{"compound": "LaRhSn2", "space_group": "Cmcm, orthorhombic", "system": "(010) slab, terminated by Sn over La", "method": "r²SCAN", "Δz of surface Sn (positive away from the slab center) [Å]": -0.07}
{"compound": "CrFe2Rh", "space_group": "I4/mmm, tetragonal", "system": "(112) slab, terminated by CrFe2Rh over CrFe2Rh", "method": "r²SCAN", "Δz of surface Cr (positive away from the slab center) [Å]": 0.04, "Δz of surface Rh (positive away from the slab center) [Å]": -0.06, "Δz of surface Fe (positive away from the slab center) [Å]": -0.02}
{"compound": "RbHoSe2", "space_group": "R-3m", "system": "(0001) surface, ending in half a plane of Rb over Se", "method": "r²SCAN+rVV10", "remark": "The ionisation energy lies outside the usual range, so it may be wrong", "Δz of surface Rb (positive away from the slab center) [Å]": -0.33}
{"compound": "Eu2In", "space_group": "Pnma, orthorhombic", "system": "(001) slab, terminated by Eu over In", "method": "r²SCAN", "Δz of surface Eu (positive away from the slab center) [Å]": 0.02}
{"compound": "MoCoB", "space_group": "Pnma", "system": "(210) surface, ending in B over Mo", "method": "r²SCAN", "Δz of surface B (positive away from the slab center) [Å]": -0.13}
{"compound": "Ca3Pd7Si4", "space_group": "C2/m, monoclinic", "system": "(112) slab, terminated by PdSi2 over Pd", "method": "r²SCAN", "Δz of surface Pd (positive away from the slab center) [Å]": -0.35}
{"compound": "Pr(HF)(BF4)2F", "space_group": "P2_1/m, monoclinic", "system": "(100) slab, terminated by F (out of F3B) over F, B (out of FB), 2 F, F (out of FB), F2B (out of F3B) and Pr", "method": "r²SCAN", "Δz of surface F (positive away from the slab center) [Å]": -0.38}
{"compound": "beta-GaSe", "space_group": "P63/mmc", "system": "(0001) surface, ending in Se over Ga", "method": "r²SCAN+rVV10", "Δz of surface Se (positive away from the slab center) [Å]": 0.00}
{"compound": "BaMn3(PO4)3", "space_group": "Imma", "system": "(011) surface, ending in half a plane of MnO4 over 2 Mn", "method": "r²SCAN", "Δz of surface Mn (positive away from the slab center) [Å]": -0.47}
{"compound": "YIr3", "space_group": "R-3m", "system": "(0001) surface, ending in half a plane of Ir over Y", "method": "r²SCAN", "Δz of surface Ir (positive away from the slab center) [Å]": -0.08}
{"compound": "ZrSnBi", "space_group": "P4/nmm", "system": "(100) surface, ending in ZrSnBi over ZrSnBi", "method": "r²SCAN+rVV10", "Δz of surface Zr (positive away from the slab center) [Å]": -0.19, "Δz of surface Sn (positive away from the slab center) [Å]": 0.20, "Δz of surface Bi (positive away from the slab center) [Å]": -0.08}
{"compound": "Sc2RuIn", "space_group": "P4/mmm, tetragonal", "system": "(100) slab, terminated by a half layer of Sc over RuIn", "method": "r²SCAN", "Δz of surface Sc (positive away from the slab center) [Å]": -0.19}
{"compound": "ZnGeN2", "space_group": "P2_1/c, monoclinic", "system": "(210) slab, terminated by N over GeN (out of ZnGeN2), Zn (out of ZnGe), Ge (out of ZnGe), ZnN (out of ZnGeN2) and N", "method": "r²SCAN", "Δz of surface N (positive away from the slab center) [Å]": -0.12}
{"compound": "Cu3Ti-type Cu3Sn", "system": "(010) slab, terminated by a half layer of CuSn over 2 Cu", "method": "r²SCAN", "Δz of surface Cu (positive away from the slab center) [Å]": -0.29, "Δz of surface Sn (positive away from the slab center) [Å]": 0.00}
{"compound": "Ba3In(BO3)3", "space_group": "R-3, rhombohedral", "system": "(11-20) slab, terminated by a half layer of Ba2O2 over Ba", "method": "r²SCAN", "Δz of surface O (positive away from the slab center) [Å]": -0.04, "Δz of surface Ba (positive away from the slab center) [Å]": -0.15}
{"compound": "AgAuF4", "space_group": "I4/mcm", "system": "(001) surface, ending in half a plane of Au over 2 F", "method": "r²SCAN", "Δz of surface Au (positive away from the slab center) [Å]": -1.06}
{"compound": "Cu3VTe2Se2", "space_group": "Cmm2, orthorhombic", "system": "(110) slab, terminated by a half layer of Cu over Te", "method": "r²SCAN", "Δz of surface Cu (positive away from the slab center) [Å]": -0.36}
{"compound": "ZnSnSbP", "space_group": "Cc, monoclinic", "system": "(010) slab, terminated by SnSb over P", "method": "r²SCAN+rVV10", "Δz of surface Sn (positive away from the slab center) [Å]": -0.48, "Δz of surface Sb (positive away from the slab center) [Å]": 0.18}
{"compound": "BaZn(CO3)2", "space_group": "R-3, rhombohedral", "system": "(01-12) slab, terminated by O over C, O, O and BaZn", "method": "r²SCAN", "Δz of surface O (positive away from the slab center) [Å]": -1.44}
{"compound": "CaP4O11", "space_group": "P2_1/c, monoclinic", "system": "(001) slab, terminated by a half layer of O over a half layer of O and 2 O", "method": "r²SCAN", "Δz of surface O (positive away from the slab center) [Å]": 0.17}
{"compound": "Fe6CoSi", "space_group": "P4/mmm", "system": "(101) surface, ending in half a plane of Fe over 2 Fe and CoSi", "method": "r²SCAN", "Δz of surface Fe (positive away from the slab center) [Å]": -0.19}
{"compound": "GdZnAsO", "space_group": "P4/nmm", "system": "(101) surface, ending in As over ZnO", "method": "r²SCAN", "Δz of surface As (positive away from the slab center) [Å]": 0.10}
{"compound": "Sr2Cu2S3", "space_group": "C2/m, monoclinic", "system": "(001) slab, terminated by S over Cu", "method": "r²SCAN", "Δz of surface S (positive away from the slab center) [Å]": -0.04}
{"compound": "Heusler MgNi2Sn", "system": "(100) slab, terminated by a half layer of Ni over MgSn", "method": "r²SCAN", "Δz of surface Ni (positive away from the slab center) [Å]": -0.34}